When Fe8Cu3GeO16 (P-4m2, no. 115) is calculated with r2SCAN+U, the atomic volume is 10.8 A^3/atom. We ran r2SCAN meta-GGA on CoMnNb (Imma, no. 74) and found that its atomic volume is 13.3 A^3/atom.